DFT results

## CuGaO2 (Cmc21)
DFT-PBEsol results
lattice constant a: 3.172 Å
unit-cell parameter b: 5.839 Å
cell length c: 9.801 Å
mass per unit volume: 6.047 g cm⁻³
average nearest-neighbour interatomic distance: 1.874 Å
shortest O–neighbor distance in the first coordination shell: 1.829 Å
observed: CuGaO2 (R-3m): density = 6.034 g/cm³ (X-ray)

## PbZrO2Se (P4/mmm), under an applied pressure of 6 GPa
DFT-r2SCAN results
hole effective mass mh* harmonically averaged over directions: 0.174 m0